Simulation summary

When SrGeBr6 (space group #225) is calculated with DFT-HSE06 (remark: doubtful), the hole effective mass (harmonic mean over directions) is 1.611 m_e.